orthorhombic Ba-Sr-Mg compound BaSrMg in Imma / HSE (remark: doubtful: it includes the strain energy of another functional's geometry) / ΔHf: 0.03 eV per atom
tetragonal SnAgBaNaSe4 in I-4 / r²SCAN / ΔHf: -1.10 eV per atom
rhombohedral Zn3BeSe3Te in R3m / PET-OMat-S (machine-learned potential) / ΔHf: -0.59 eV per atom
orthorhombic Mo-Pd compound MoPd2 in Immm / r²SCAN / ΔHf: -0.09 eV per atom
Cd3Hg2Se3Te2 in Cm / MACE-MPA-0+D3(BJ) (machine-learned potential) / ΔHf: -0.35 eV per atom
beta-Ti3Au in Pm-3n / r²SCAN-L / ΔHf: -0.31 eV per atom
triclinic Bi2Sb4O8Se in P-1 / GGA-PBEsol / ΔHf: -1.16 eV per atom
Al2InGaPSb3 in Amm2 / DFT-LDA / ΔHf: -0.15 eV per atom
Y4AgIn in P4/mmm / MACE-MPA-0 (machine-learned potential) / ΔHf: -0.27 eV per atom
rhombohedral gallium silicide Ga6Si5 in R-3c / GGA-PBEsol / ΔHf: 0.11 eV per atom
rhombohedral Mo-Ru-Co compound MoRu4Co in R3 / r²SCAN / ΔHf: 0.08 eV per atom
tetragonal scandium gallium aluminum nitride Sc2GaAlN4 in P4/mmm / HSE / ΔHf: -1.29 eV per atom